## In2Al4NP5 in P1, neutral P-on-Al antisite (site 3 of 4), 24-atom cell
DFT (LDA) results
theoretical ε(lowest unoccupied) − ε(highest occupied): 0.000 eV

## ordered BaHf₀.₂₅Ti₀.₂₅Zr₀.₅O₃ in I4/mmm
DFT (LDA) results
remark: doubtful: it includes the strain energy of another functional's geometry
enthalpy of mixing ΔH_mix from the P4/mmm end members Ba₂HfZrO₆ and Ba₂TiZrO₆: -1.019 meV per atom

## ferrite (elemental iron), (110) face, film 8.0 angstroms in thickness
DFT-PBE results
work function Φ: 4.79 eV
experiment: work function 5.05 eV (bcc, single crystal, (110) face)

## GaP (gallium monophosphide) in R-3m, neutral P interstitial, cell size N_atoms = 28
DFT (LDA) results
maximum atomic displacement in the host lattice: 1.191 Å